First-principles data

crystal, space group, method, theoretical density [g cm⁻³], formation energy ΔEcp relative to the most competing phases [meV atom⁻¹], atomization energy per atom [eV/atom]
In2Mg3S6, C2/m, r2SCAN, 3.70, 68, 3.72
NaNbO6Sr3, R-3c, r²SCAN+rVV10, 4.99, -39, 5.84